Relaxed structures from a DFT study of interstitial Cr in HfZrO4 (P21)

They can include metastable forms and reference structures, such as a clean host or a free molecule. Learned potentials proposed many of the starting structures, and made any amorphous part.

A periodic cell (CrHf32O128Zr32, charge +5, atomic moments summing to 0.9 μB), relaxed in r2SCAN:
193
Lattice="10.1016 -10.1551 -0.0009 -10.1016 -10.1551 0.0009 -10.097 0 -10.5312" pbc="T T T"
Hf -14.013 -15.162 -10.361
Hf -13.927 -10.178 -10.365
Hf -8.926 -10.132 -10.384
Hf -3.873 -10.138 -10.403
Hf -13.963 -5.034 -10.381
Hf -8.937 -5.038 -10.368
Hf -8.989 -15.083 -10.307
Hf -18.84 -10.517 -10.31
O -7.883 -17.069 -9.895
O -12.996 -6.853 -9.866
O -7.908 -6.85 -9.872
O -9.816 -18.815 -9.84
O -7.907 -11.959 -9.829
O -12.961 -11.938 -9.829
O -2.877 -6.715 -9.791
O -2.772 -11.816 -9.743
O -7.833 -1.994 -9.703
O -15.305 -8.88 -9.354
O -10.288 -8.852 -9.377
O -10.337 -13.907 -9.316
O -5.253 -13.942 -9.34
O -5.155 -8.87 -9.346
O -5.272 -3.785 -9.314
O -10.314 -3.737 -9.31
O -5.207 -11.396 -9.151
O -10.312 -6.307 -9.164
O -5.248 -16.48 -9.148
O -15.34 -11.408 -9.136
O -10.279 -11.392 -9.145
O -0.087 -11.328 -9.068
O -5.248 -6.317 -9.147
O -10.216 -16.474 -9.025
O -2.59 -9.155 -8.827
O -7.921 -9.421 -8.656
O -7.899 -19.678 -8.602
O -13.004 -14.477 -8.611
O -7.946 -14.51 -8.627
O -2.904 -14.485 -8.642
O -12.989 -9.42 -8.632
O -8.004 -4.43 -8.567
Zr -8.935 -12.66 -8.058
Zr -3.919 -12.694 -8.07
Zr -13.963 -7.601 -8.059
Zr -8.917 -7.577 -8.108
Zr -3.873 -7.542 -8.071
Zr -8.917 -17.811 -7.984
Zr -13.972 -12.677 -8.033
Zr -8.905 -2.57 -7.944
Zr -11.287 -10.132 -7.773
Zr -6.247 -10.134 -7.771
Zr -11.295 -5.039 -7.766
Zr -11.304 -15.217 -7.724
Zr -6.245 -15.197 -7.718
Zr -1.302 -10.266 -7.682
Zr -16.314 -10.148 -7.703
Zr -6.258 -5.061 -7.742
O -7.213 -17.042 -7.243
O -12.274 -11.955 -7.183
O -7.238 -11.945 -7.172
O -12.275 -6.865 -7.234
O -7.17 -6.923 -7.24
O -2.182 -6.848 -7.167
O -2.22 -11.991 -7.133
O -7.228 -1.77 -7.13
O -9.923 -8.887 -6.755
O 0.079 -8.922 -6.814
O -9.924 -13.975 -6.67
O -4.879 -13.949 -6.676
O -14.984 -8.862 -6.673
O -4.838 -8.88 -6.727
O -9.972 -3.798 -6.639
O -4.893 -3.79 -6.648
O -4.866 -16.48 -6.484
O -14.957 -11.407 -6.454
O -9.922 -11.444 -6.491
O -4.872 -11.416 -6.471
O -9.901 -6.327 -6.505
O -4.834 -6.317 -6.485
O -9.895 -16.535 -6.423
O 0.148 -11.449 -6.41
O -7.263 -14.471 -5.984
O -2.217 -14.489 -5.973
O -12.335 -9.366 -6.019
O -7.239 -9.386 -6.02
O -2.256 -9.406 -6.002
O 2.793 -9.338 -5.985
O -2.226 -4.295 -5.963
O -7.309 -4.241 -6.01
Hf -11.341 -7.594 -5.536
Hf -6.133 -7.622 -5.528
Hf -1.193 -7.608 -5.452
Hf -6.235 -17.747 -5.438
Hf -11.3 -12.697 -5.446
Hf -6.222 -12.701 -5.444
Hf -1.213 -12.7 -5.374
Hf -6.227 -2.51 -5.428
Hf -8.883 -10.232 -5.213
Hf -8.975 -4.973 -5.163
Hf -8.946 -15.216 -5.096
Hf -3.889 -15.222 -5.112
Hf -3.89 -10.159 -5.106
Hf 1.181 -10.175 -5.093
Hf -13.986 -10.126 -5.112
Hf -3.882 -5.047 -5.094
O -7.798 -6.736 -4.728
O -2.854 -17.009 -4.568
O -2.865 -6.85 -4.576
O 2.22 -6.819 -4.559
O -7.864 -11.948 -4.525
O -2.88 -11.932 -4.543
O 2.188 -11.943 -4.537
O -2.818 -1.733 -4.539
O -10.267 -8.902 -4.233
O -5.231 -13.943 -4.073
O -5.23 -8.876 -4.108
O -0.181 -8.876 -4.133
O 4.853 -8.853 -4.075
O -5.278 -3.793 -4.051
O -0.201 -3.781 -4.057
O -0.227 -16.467 -3.952
O -0.217 -13.94 -4.036
O -5.231 -16.48 -3.876
O -10.241 -11.416 -3.87
O 4.875 -11.402 -3.868
O -5.276 -6.346 -3.856
O -0.196 -6.329 -3.861
O -5.264 -11.413 -3.845
O -0.197 -11.417 -3.837
O -7.874 -9.411 -3.483
O -2.874 -19.544 -3.39
O 2.127 -14.54 -3.363
O -2.892 -9.416 -3.366
O 2.154 -9.439 -3.35
Zr -8.887 -7.612 -3.364
O -2.909 -4.339 -3.353
O -7.932 -14.455 -3.349
O -2.881 -14.506 -3.347
Zr -3.891 -17.734 -2.824
Zr -8.921 -12.673 -2.794
Zr -3.86 -12.672 -2.796
Zr 1.174 -12.671 -2.786
Zr -3.834 -7.584 -2.845
Zr 1.181 -7.591 -2.816
Zr -3.884 -2.511 -2.805
Zr -11.345 -10.197 -2.573
Zr -6.253 -15.235 -2.485
Zr -1.234 -15.212 -2.462
Zr -6.199 -10.134 -2.537
Zr -1.182 -10.123 -2.485
Zr 3.859 -10.13 -2.475
Zr -6.239 -4.988 -2.513
Zr -1.179 -5.038 -2.485
O -2.124 -17.061 -1.888
O 2.902 -11.994 -1.926
O -2.176 -11.947 -1.914
O 2.902 -6.899 -1.933
O -2.185 -6.849 -1.924
O -2.188 -1.787 -1.921
O -7.481 -7.014 -1.846
O -7.384 -11.702 -1.706
O -9.771 -8.76 -1.698
O 0.169 -13.989 -1.381
O -4.893 -13.931 -1.411
O 0.167 -8.857 -1.435
O 5.263 -8.872 -1.42
O -4.935 -8.849 -1.421
O -4.899 -3.78 -1.416
O 0.168 -3.746 -1.394
O -4.901 -6.298 -1.258
O -4.842 -16.475 -1.209
O -4.877 -11.39 -1.236
O 0.194 -11.417 -1.208
O 5.257 -11.408 -1.194
O -9.987 -11.339 -1.175
O 0.186 -6.3 -1.217
O 0.203 -16.565 -1.017
O 7.952 -9.404 -0.797
Cr 1.403 -17.973 -0.696
O -2.225 -14.454 -0.727
O 2.827 -14.522 -0.714
O -2.224 -9.377 -0.729
O 2.868 -9.406 -0.711
O -7.412 -9.167 -0.658
O -2.229 -4.255 -0.715
O 2.833 -4.281 -0.732
Hf -6.158 -12.715 -0.182
Hf -1.193 -12.654 -0.181
Hf 3.861 -12.678 -0.179
Hf -1.177 -7.582 -0.19
Hf 3.874 -7.6 -0.178
Hf -1.206 -2.513 -0.163
Hf -1.417 -17.811 -0.092
Hf -5.974 -7.573 -0.123

A periodic cell (CrHf32O128Zr32, charge -2), relaxed in r2SCAN with forces of up to 0.13 eV/Å left:
193
Lattice="10.1016 -10.1551 -0.0009 -10.1016 -10.1551 0.0009 -10.097 0 -10.5312" pbc="T T T"
Hf -13.984 -15.218 -10.369
Hf -8.916 -15.217 -10.36
Hf -13.972 -10.157 -10.364
Hf -19.026 -10.124 -10.352
Hf -8.928 -10.127 -10.367
Hf -3.876 -10.134 -10.369
Hf -13.98 -5.086 -10.352
Hf -8.931 -5.065 -10.37
O -7.91 -17.004 -9.864
O -12.944 -11.959 -9.844
O -7.89 -11.913 -9.846
O -2.83 -11.927 -9.839
O -12.958 -6.853 -9.829
O -7.904 -6.857 -9.837
O -2.874 -6.879 -9.849
O -7.89 -1.759 -9.832
O -5.221 -13.914 -9.36
O -15.337 -8.87 -9.385
O -10.297 -3.794 -9.351
O -10.296 -13.935 -9.34
O -10.301 -8.861 -9.332
O -5.252 -8.864 -9.339
O -0.25 -8.882 -9.331
O -5.254 -3.796 -9.338
O -10.343 -16.452 -9.176
O -5.306 -16.478 -9.19
O -15.316 -11.422 -9.148
O -10.271 -11.404 -9.134
O -5.228 -11.395 -9.14
O -0.162 -11.402 -9.125
O -10.288 -6.331 -9.131
O -5.241 -6.329 -9.138
O -7.901 -19.501 -8.654
O -7.918 -14.455 -8.662
O -13.013 -14.527 -8.612
O -2.887 -14.496 -8.618
O -12.986 -9.483 -8.61
O -7.943 -9.421 -8.622
O -2.914 -9.45 -8.605
O -7.948 -4.363 -8.616
Cr -6.621 -17.871 -8.481
Zr -13.971 -12.674 -8.064
Zr -8.904 -12.672 -8.074
Zr -3.872 -12.667 -8.083
Zr -8.925 -7.591 -8.071
Zr -3.878 -7.595 -8.073
Zr -8.919 -2.53 -8.063
Zr -9.055 -17.752 -8.044
Zr -14.056 -7.643 -8.036
Zr -11.302 -15.209 -7.733
Zr -6.232 -15.188 -7.712
Zr -1.205 -10.15 -7.735
Zr -16.264 -10.124 -7.669
Zr -11.286 -10.145 -7.724
Zr -6.236 -10.118 -7.747
Zr -11.317 -5.088 -7.722
Zr -6.238 -5.063 -7.746
O -12.241 -12.004 -7.202
O -2.157 -11.984 -7.197
O -7.201 -11.938 -7.201
O -7.203 -6.905 -7.208
O -2.18 -6.919 -7.206
O -7.235 -1.864 -7.171
O -7.479 -16.738 -7.065
O -12.27 -6.887 -7.147
O -9.916 -13.963 -6.704
O -4.845 -13.914 -6.655
O -9.895 -8.874 -6.677
O -4.876 -8.862 -6.679
O -9.927 -3.811 -6.678
O -4.877 -3.814 -6.683
O 0.171 -8.907 -6.633
O -9.883 -11.423 -6.463
O -4.846 -11.385 -6.485
O 0.185 -11.429 -6.463
O -14.73 -8.976 -6.498
O -9.899 -6.343 -6.476
O -4.858 -6.332 -6.482
O -4.842 -16.437 -6.447
O -14.931 -11.466 -6.443
O 0.078 -6.319 -6.424
O -2.201 -14.481 -5.956
O -7.251 -9.402 -5.974
O -2.215 -9.408 -5.979
O -7.25 -4.35 -5.972
O -2.217 -4.321 -5.976
O -7.266 -14.364 -5.95
O -12.207 -9.476 -5.918
O 2.86 -9.503 -5.908
Hf -6.219 -17.86 -5.655
Hf -6.233 -7.597 -5.45
Hf -11.251 -12.701 -5.45
Hf -6.216 -12.65 -5.446
Hf -1.18 -12.696 -5.438
Hf -11.293 -7.614 -5.449
Hf -1.193 -7.615 -5.42
Hf -6.236 -2.534 -5.449
Hf -8.872 -15.281 -5.134
Hf -3.896 -15.213 -5.086
Hf 1.155 -10.167 -5.077
Hf -8.931 -10.134 -5.101
Hf -3.878 -10.137 -5.106
Hf -8.939 -5.067 -5.11
Hf -3.891 -5.059 -5.117
Hf -13.948 -10.168 -5.037
O 2.189 -11.968 -4.562
O -2.849 -11.939 -4.573
O -7.922 -6.87 -4.6
O -2.862 -6.859 -4.582
O 2.217 -6.908 -4.564
O -2.84 -17.022 -4.548
O -7.874 -11.9 -4.547
O -2.82 -1.84 -4.549
O -0.199 -13.951 -4.071
O -5.251 -13.92 -4.061
O -10.291 -8.872 -4.052
O -5.247 -8.867 -4.092
O -0.211 -8.879 -4.056
O -5.242 -3.792 -4.078
O -0.17 -3.818 -4.099
O 4.838 -8.86 -4.026
O -0.192 -16.483 -3.877
O -10.273 -11.421 -3.861
O -5.211 -11.403 -3.875
O -0.189 -11.42 -3.856
O 4.88 -11.42 -3.852
O -5.252 -6.329 -3.903
O -5.192 -16.445 -3.832
O -0.176 -6.351 -3.847
O 2.154 -14.507 -3.37
O -7.938 -9.413 -3.364
O -2.88 -9.429 -3.365
O -2.879 -19.59 -3.322
O -7.947 -14.539 -3.347
O -2.886 -14.496 -3.335
O 2.122 -9.477 -3.313
O -2.898 -4.386 -3.348
Zr -3.897 -17.739 -2.812
Zr -8.909 -12.695 -2.817
Zr -3.861 -12.674 -2.797
Zr 1.189 -12.677 -2.799
Zr -8.943 -7.586 -2.823
Zr -3.867 -7.585 -2.83
Zr 1.204 -7.604 -2.816
Zr -3.856 -2.533 -2.793
Zr -6.225 -15.215 -2.481
Zr -1.186 -15.212 -2.471
Zr -6.245 -10.161 -2.511
Zr -11.271 -10.137 -2.459
Zr -1.179 -10.122 -2.465
Zr 3.875 -10.118 -2.481
Zr -1.177 -5.075 -2.482
Zr -6.232 -5.03 -2.498
O -7.243 -6.837 -2
O -2.165 -17.044 -1.92
O -7.201 -11.999 -1.938
O -2.156 -11.967 -1.925
O 2.898 -11.975 -1.938
O -2.15 -6.916 -1.939
O 2.895 -6.894 -1.918
O -2.148 -1.824 -1.925
O -4.85 -8.909 -1.474
O -4.866 -13.951 -1.402
O 0.174 -13.947 -1.413
O -9.915 -8.865 -1.395
O 0.179 -8.868 -1.395
O 5.237 -8.866 -1.388
O -4.874 -3.788 -1.414
O 0.17 -3.795 -1.422
O -4.813 -6.316 -1.287
O -4.865 -16.485 -1.193
O 0.194 -16.484 -1.221
O -9.895 -11.41 -1.197
O -4.858 -11.419 -1.211
O 0.198 -11.406 -1.201
O 5.252 -11.403 -1.203
O 0.189 -6.329 -1.195
O -7.265 -9.42 -0.767
O -2.204 -14.481 -0.698
O 2.842 -14.461 -0.736
O -2.203 -9.404 -0.703
O 2.849 -9.392 -0.707
O 7.904 -9.407 -0.702
O -2.219 -4.326 -0.712
O 2.837 -4.316 -0.7
Hf -6.221 -7.632 -0.358
Hf -1.19 -17.743 -0.186
Hf -6.225 -12.676 -0.169
Hf -1.166 -12.681 -0.172
Hf 3.874 -12.673 -0.182
Hf -1.192 -7.596 -0.165
Hf 3.87 -7.597 -0.172
Hf -1.172 -2.53 -0.173

A periodic cell (CrHf32O128Zr32, charge -1, atomic moments summing to 0.9 μB), relaxed in r2SCAN:
193
Lattice="10.1016 -10.1551 -0.0009 -10.1016 -10.1551 0.0009 -10.097 0 -10.5312" pbc="T T T"
Hf -13.984 -15.223 -10.376
Hf -8.925 -15.21 -10.377
Hf -13.968 -10.166 -10.369
Hf -8.932 -10.13 -10.369
Hf -3.878 -10.133 -10.369
Hf -13.975 -5.078 -10.359
Hf -8.932 -5.064 -10.369
Hf -19.017 -10.123 -10.348
O -7.917 -17.003 -9.866
O -2.877 -6.883 -9.854
O -12.944 -11.963 -9.846
O -7.892 -11.919 -9.842
O -2.832 -11.931 -9.833
O -12.97 -6.858 -9.825
O -7.904 -6.859 -9.837
O -7.882 -1.749 -9.825
O -15.335 -8.877 -9.385
O -10.3 -13.935 -9.34
O -5.235 -13.932 -9.345
O -10.301 -8.864 -9.333
O -5.253 -8.868 -9.336
O -0.237 -8.876 -9.33
O -10.297 -3.79 -9.34
O -5.251 -3.799 -9.341
O -10.351 -16.452 -9.178
O -5.309 -16.492 -9.136
O -15.307 -11.422 -9.134
O -10.278 -11.402 -9.135
O -5.225 -11.402 -9.138
O -0.157 -11.399 -9.122
O -10.291 -6.329 -9.133
O -5.242 -6.332 -9.141
O -7.933 -14.461 -8.657
O -7.889 -19.476 -8.605
O -13.014 -14.53 -8.618
O -2.898 -14.508 -8.616
O -12.984 -9.485 -8.611
O -2.908 -9.45 -8.605
O -7.945 -9.427 -8.619
O -7.947 -4.357 -8.617
Cr -6.631 -17.886 -8.481
Zr -9.087 -17.738 -8.061
Zr -13.964 -12.683 -8.063
Zr -8.916 -12.663 -8.076
Zr -3.866 -12.666 -8.079
Zr -8.928 -7.592 -8.072
Zr -3.877 -7.598 -8.075
Zr -8.909 -2.522 -8.058
Zr -14.03 -7.666 -8.038
Zr -11.308 -15.198 -7.735
Zr -6.253 -15.13 -7.705
Zr -1.201 -10.153 -7.733
Zr -16.231 -10.14 -7.654
Zr -11.28 -10.141 -7.72
Zr -6.236 -10.127 -7.746
Zr -11.308 -5.08 -7.727
Zr -6.239 -5.062 -7.745
O -12.236 -12.007 -7.201
O -7.197 -11.961 -7.202
O -2.155 -11.985 -7.195
O -12.275 -6.898 -7.159
O -7.206 -6.905 -7.206
O -2.172 -6.914 -7.205
O -7.223 -1.839 -7.168
O -7.439 -16.781 -7.082
O -9.916 -13.96 -6.694
O -4.852 -13.922 -6.657
O -9.895 -8.871 -6.672
O -4.873 -8.866 -6.679
O -9.927 -3.806 -6.676
O -4.875 -3.816 -6.68
O 0.169 -8.897 -6.644
O -4.884 -16.464 -6.484
O -9.883 -11.419 -6.466
O -4.844 -11.391 -6.481
O 0.189 -11.424 -6.46
O -14.722 -8.984 -6.494
O -9.908 -6.338 -6.477
O -4.857 -6.335 -6.48
O -14.926 -11.469 -6.437
O 0.097 -6.32 -6.44
O -2.206 -14.486 -5.962
O -7.265 -14.382 -5.953
O -7.248 -9.409 -5.973
O -2.212 -9.41 -5.978
O -7.255 -4.342 -5.973
O -2.213 -4.324 -5.975
O -12.204 -9.482 -5.915
O 2.87 -9.466 -5.921
Hf -6.219 -17.844 -5.573
Hf -11.291 -7.618 -5.452
Hf -11.252 -12.696 -5.443
Hf -1.177 -12.695 -5.438
Hf -6.212 -12.646 -5.436
Hf -6.233 -7.602 -5.449
Hf -1.193 -7.618 -5.424
Hf -6.233 -2.537 -5.443
Hf -8.892 -15.266 -5.12
Hf -3.894 -15.232 -5.101
Hf 1.167 -10.162 -5.085
Hf -8.93 -10.133 -5.1
Hf -3.877 -10.14 -5.106
Hf -8.939 -5.068 -5.111
Hf -3.889 -5.062 -5.112
Hf -13.938 -10.175 -5.032
O -2.856 -17.035 -4.569
O 2.198 -11.956 -4.56
O -7.878 -11.909 -4.551
O -2.848 -11.943 -4.573
O -7.922 -6.871 -4.597
O -2.861 -6.863 -4.583
O 2.211 -6.897 -4.566
O -2.818 -1.838 -4.545
O -0.2 -13.95 -4.07
O -5.249 -13.936 -4.072
O -10.291 -8.869 -4.055
O -5.246 -8.871 -4.092
O -0.205 -8.88 -4.063
O -5.243 -3.795 -4.074
O -0.176 -3.815 -4.092
O 4.837 -8.871 -4.024
O -5.217 -16.468 -3.866
O -0.197 -16.486 -3.882
O -10.27 -11.418 -3.859
O -5.214 -11.41 -3.873
O -0.186 -11.416 -3.862
O -5.246 -6.333 -3.894
O -0.18 -6.348 -3.858
O 4.885 -11.425 -3.848
O -7.948 -14.53 -3.353
O 2.155 -14.505 -3.369
O -7.937 -9.418 -3.36
O -2.88 -9.432 -3.365
O -2.878 -19.591 -3.321
O -2.897 -14.515 -3.349
O 2.131 -9.468 -3.323
O -2.899 -4.389 -3.343
Zr -3.897 -17.746 -2.817
Zr -8.913 -12.69 -2.809
Zr -3.862 -12.683 -2.802
Zr 1.188 -12.672 -2.8
Zr -8.945 -7.59 -2.821
Zr -3.861 -7.592 -2.83
Zr 1.197 -7.603 -2.809
Zr -3.85 -2.534 -2.789
Zr -6.233 -15.219 -2.484
Zr -1.19 -15.215 -2.476
Zr -6.241 -10.162 -2.508
Zr -11.268 -10.139 -2.46
Zr -1.18 -10.129 -2.467
Zr 3.874 -10.125 -2.474
Zr -1.179 -5.069 -2.478
Zr -6.231 -5.029 -2.498
O -7.238 -6.841 -1.997
O -2.168 -17.051 -1.932
O -7.203 -11.995 -1.935
O -2.157 -11.975 -1.933
O 2.899 -11.979 -1.932
O -2.151 -6.913 -1.935
O 2.893 -6.897 -1.922
O -2.143 -1.825 -1.918
O -4.851 -8.904 -1.471
O -4.873 -13.955 -1.408
O 0.175 -13.95 -1.415
O -9.914 -8.868 -1.395
O 0.175 -8.867 -1.399
O 5.239 -8.868 -1.392
O -4.873 -3.788 -1.408
O 0.169 -3.792 -1.414
O -4.818 -6.317 -1.269
O -4.863 -16.487 -1.208
O 0.19 -16.483 -1.222
O -9.889 -11.402 -1.187
O -4.857 -11.42 -1.208
O 0.197 -11.407 -1.204
O 5.252 -11.408 -1.2
O 0.187 -6.331 -1.198
O -7.26 -9.413 -0.756
O -2.206 -14.483 -0.708
O 2.843 -14.467 -0.731
O -2.204 -9.407 -0.704
O 2.846 -9.397 -0.706
O 7.904 -9.409 -0.703
O -2.218 -4.327 -0.704
O 2.839 -4.316 -0.705
Hf -6.213 -7.627 -0.365
Hf -1.197 -17.749 -0.195
Hf -6.225 -12.678 -0.167
Hf -1.168 -12.68 -0.178
Hf 3.874 -12.675 -0.179
Hf -1.192 -7.599 -0.163
Hf 3.871 -7.602 -0.176
Hf -1.166 -2.526 -0.167

A periodic cell (CrHf16O64Zr16, charge +6), relaxed in HSE06 with forces of up to 0.22 eV/Å left:
97
Lattice="-0.0046 0 10.5321 10.0993 0 5.2652 -0.0023 10.1551 5.266" pbc="T T T"
O 2.284 0.708 1.867
Zr 1.2 2.493 2.466
O 2.924 3.261 3.278
O 5.281 1.227 3.822
O 0.12 6.378 3.977
O 0.161 3.778 4.131
O 2.773 0.907 4.496
Hf 4.015 2.52 5.034
Hf 1.111 5.169 5.452
O 0.035 1.142 5.804
O 2.398 3.513 5.819
O 7.152 3.456 6.121
O 4.99 1.213 6.441
O 2.368 8.229 6.355
O 4.811 6.307 6.572
Zr 1.235 2.325 6.835
O 4.801 3.749 6.773
O 7.55 1.1 6.859
O 2.318 0.616 7.038
O 7.275 5.967 7.16
O 2.118 5.779 7.25
Zr 6.176 2.537 7.785
Zr 1.136 7.539 7.914
Zr 6.188 7.566 7.855
Zr 3.811 5.086 8.055
Zr 8.899 5.107 8.126
Zr 3.854 10.137 8.138
O 9.891 1.326 8.503
O 0.269 1.46 8.59
O 2.354 3.17 8.597
O 7.731 3.479 8.686
O 7.745 8.41 8.871
O 2.619 8.572 9.024
O 5.032 1.267 9.11
O 5.167 6.296 9.146
O 0.135 6.231 9.249
O 5.051 3.79 9.369
O 0.031 8.802 9.395
O 5.172 8.834 9.428
O 7.619 0.844 9.561
Cr 1.231 2.361 9.597
O 0.129 3.687 9.654
O 2.558 1.089 9.805
O 2.785 5.84 9.822
O 7.824 5.959 9.859
Hf 8.784 2.454 10.16
Hf 4.026 2.502 10.548
Hf 3.919 7.496 10.452
Hf 8.888 7.641 10.49
Hf 1.445 9.729 10.58
Hf 6.248 5.031 10.703
Hf 6.283 10.113 10.669
Hf 1.141 5.178 10.862
O 0.371 1.517 11.012
O 2.176 3.279 11.102
O 7.273 3.332 11.278
O 2.388 8.214 11.584
O 7.45 8.618 11.602
O 4.952 1.21 11.765
O 4.892 6.285 11.802
O 9.87 6.394 11.864
O 4.894 3.765 12
O 9.929 3.787 11.986
O 4.957 8.838 12.031
O 10.059 8.953 12.03
O 0.008 8.864 12.053
O 7.42 0.934 12.28
O 2.17 5.767 12.527
O 7.246 5.821 12.472
Zr 6.325 2.553 13.014
Zr 6.212 7.534 13.109
Zr 1.21 7.6 13.207
Zr 8.677 9.942 13.273
Zr 3.915 10.084 13.291
Zr 3.86 5.04 13.387
Zr 8.862 5.046 13.359
O 7.939 3.29 14.034
O 7.73 8.352 14.17
O 2.632 8.722 14.35
O 5.177 6.34 14.474
O 5.284 3.822 14.62
O 0.061 8.946 14.678
O 5.181 8.866 14.661
O 7.927 0.74 14.925
O 2.736 6.003 15.033
O 7.835 5.859 15.102
Hf 3.907 7.569 15.716
Hf 8.581 2.429 15.836
Hf 8.862 7.544 15.765
Hf 6.194 5.123 16.032
Hf 1.431 9.761 16.021
Hf 6.252 10.095 16.013
O 7.479 8.621 16.852
O 9.908 6.383 17.161
O 9.906 3.797 17.343
O 4.931 8.844 17.306
Zr 8.72 9.883 18.46

A periodic cell (CrHf16O64Zr16, charge +5, net moment 1 μB), relaxed in HSE06 with forces of up to 0.23 eV/Å left:
97
Lattice="-0.0046 0 10.5321 10.0993 0 5.2652 -0.0023 10.1551 5.266" pbc="T T T"
O 2.271 0.694 1.888
Zr 1.191 2.486 2.462
O 2.918 3.256 3.277
O 5.277 1.23 3.818
O 0.111 6.372 3.969
O 0.171 3.782 4.123
O 2.785 0.903 4.498
Hf 4.008 2.522 5.033
Hf 1.102 5.164 5.445
O 2.395 3.515 5.826
O 0.053 1.159 5.858
O 7.172 3.46 6.103
O 2.368 8.245 6.345
O 4.984 1.221 6.439
O 4.804 6.304 6.564
O 4.812 3.759 6.754
O 7.537 1.091 6.884
Zr 1.258 2.352 6.907
O 2.328 0.617 7.029
O 2.109 5.795 7.24
O 7.26 5.95 7.169
Zr 6.189 2.55 7.764
Zr 1.134 7.556 7.905
Zr 6.186 7.562 7.859
Zr 3.774 5.057 8.062
Zr 8.903 5.093 8.117
Zr 3.851 10.136 8.132
O 9.906 1.327 8.546
O 0.276 1.45 8.636
O 2.444 3.182 8.601
O 7.754 3.458 8.685
O 7.752 8.419 8.863
O 2.62 8.568 9.018
O 5.095 1.266 9.107
O 5.147 6.296 9.142
O 0.132 6.272 9.243
O 5.088 3.796 9.351
O 0.031 8.827 9.399
O 5.176 8.833 9.439
O 7.667 0.822 9.611
Cr 1.27 2.338 9.649
O 0.098 3.739 9.601
O 2.621 1.04 9.795
O 2.776 5.833 9.826
O 7.812 5.966 9.852
Hf 8.815 2.461 10.187
Hf 3.91 7.497 10.45
Hf 4.032 2.507 10.496
Hf 8.886 7.639 10.488
Hf 1.442 9.751 10.589
Hf 6.248 5.034 10.709
Hf 6.282 10.124 10.678
Hf 1.106 5.159 10.824
O 0.337 1.486 11.054
O 2.165 3.25 11.1
O 7.256 3.32 11.263
O 2.366 8.204 11.564
O 7.44 8.61 11.587
O 4.936 1.213 11.749
O 4.887 6.288 11.798
O 9.864 6.386 11.857
O 4.872 3.768 11.98
O 9.912 3.778 11.951
O 4.943 8.839 12.047
O 10.051 8.946 12.035
O -0.002 8.864 12.06
O 7.404 0.923 12.305
O 2.151 5.747 12.516
O 7.245 5.809 12.479
Zr 6.302 2.56 13.003
Zr 6.213 7.529 13.105
Zr 1.208 7.587 13.194
Zr 8.684 9.96 13.282
Zr 3.91 10.104 13.319
Zr 3.842 5.037 13.375
Zr 8.894 5.025 13.38
O 7.907 3.294 14.008
O 7.732 8.357 14.156
O 2.633 8.691 14.321
O 5.167 6.341 14.465
O 5.272 3.824 14.61
O 0.063 8.932 14.684
O 5.175 8.868 14.679
O 7.929 0.75 14.947
O 2.727 6 15.027
O 7.834 5.87 15.106
Hf 3.902 7.566 15.717
Hf 8.627 2.467 15.799
Hf 8.865 7.563 15.76
Hf 6.188 5.123 16.024
Hf 1.423 9.776 16.011
Hf 6.255 10.097 16.016
O 7.468 8.61 16.844
O 9.894 6.375 17.144
O 4.93 8.843 17.319
O 9.907 3.799 17.35
Zr 8.741 9.916 18.483

A periodic cell (CrHf16O64Zr16, charge +4, net moment 2 μB), relaxed in HSE06 with forces of up to 0.14 eV/Å left:
97
Lattice="-0.0046 0 10.5321 10.0993 0 5.2652 -0.0023 10.1551 5.266" pbc="T T T"
Zr 1.16 2.549 2.522
Zr 3.869 0.032 2.716
O 2.78 3.267 3.477
O 0.183 1.274 3.814
O 5.189 1.27 3.786
O 0.224 6.329 3.839
O 0.111 3.797 4.09
O 2.805 0.708 4.42
O 2.762 5.94 4.713
Hf 3.781 2.388 5.185
Hf 1.09 5.072 5.495
O 7.331 3.275 6.029
O 2.222 3.365 6.029
O 2.219 8.434 6.023
O 4.931 1.181 6.402
O 9.935 1.275 6.478
O 4.845 6.327 6.468
O 2.26 0.792 7.034
O 5.013 3.758 6.961
O 7.285 0.664 7.094
O 7.27 5.868 7.196
O 2.124 5.79 7.279
Zr 6.371 2.384 7.694
Zr 1.164 2.522 7.693
Zr 1.183 7.609 7.718
Zr 6.223 7.619 7.723
Zr 3.845 5.016 8.027
Zr 8.925 5.098 8.087
O 2.81 3.162 8.61
O 2.859 8.376 8.591
O 7.917 8.377 8.608
O 7.75 3.426 8.733
O 5.147 1.331 9.046
O 0.185 1.25 9.086
O 0.156 6.356 9.139
O 5.192 6.351 9.052
O 5.249 8.918 9.241
O 0.13 3.798 9.329
O 0.166 8.883 9.292
O 2.787 0.508 9.641
O 7.851 0.833 9.695
O 7.958 5.884 9.8
O 4.745 4.013 9.853
O 2.798 5.827 9.889
Hf 3.679 2.15 10.3
Hf 8.947 7.644 10.33
Hf 3.911 7.731 10.284
Hf 8.886 2.534 10.385
Hf 6.281 10.1 10.618
Hf 6.272 0.013 10.669
Hf 0.918 5.118 10.66
Hf 6.396 5.075 10.675
Hf 1.164 10.119 10.675
O 2.371 3.517 11.19
Cr 3.613 4.847 11.175
O 7.253 8.32 11.225
O 2.227 8.362 11.245
O 7.191 3.301 11.271
O 4.789 6.271 11.579
O 9.918 1.25 11.685
O 4.932 1.298 11.683
O 9.873 6.362 11.759
O 4.897 8.812 11.868
O 9.926 8.893 11.904
O 9.868 3.799 11.961
O 2.347 1.013 12.167
O 4.805 3.946 12.289
O 7.271 0.792 12.394
O 2.331 5.66 12.395
O 7.177 5.811 12.444
Zr 6.227 2.531 13.037
Zr 1.22 7.623 13.008
Zr 6.259 7.623 13.008
Zr 3.88 10.08 13.196
Zr 8.869 5.089 13.338
Zr 8.951 10.134 13.305
Zr 3.833 5.057 13.833
O 2.945 8.239 13.824
O 7.85 3.313 13.916
O 7.914 8.342 13.873
O 5.278 6.367 14.459
O 0.224 8.865 14.534
O 5.265 8.934 14.536
O 5.117 3.778 14.887
O 7.907 0.754 15.02
O 7.926 5.815 15.117
Hf 8.907 2.486 15.595
Hf 8.895 7.641 15.632
Hf 3.906 7.701 15.665
Hf 1.104 10.113 15.941
Hf 6.28 5.058 16.075
O 7.264 8.425 16.509
O 9.908 6.377 17.048
O 9.974 3.815 17.222
O 4.879 8.911 17.167
O 9.958 8.877 17.191
Zr 8.916 10.141 18.535
